Calculated properties

* GaIn3N3As [Amm2]: PBE formation energy from the elements 0.05 eV/atom
* BiTaSe4 [I41/amd]: PBE formation energy from the elements -0.47 eV/atom
* gamma-In2Se3: vdW-DF-cx (remark: doubtful: it includes the strain energy of another functional's geometry) formation energy from the elements -0.52 eV/atom [measured: In2Se3 (phase not stated): formation enthalpy -345.6 kJ/mol (298 K)]
* Ni2Rb2O3F2 [C2/m]: PBE+U formation energy from the elements -1.67 eV/atom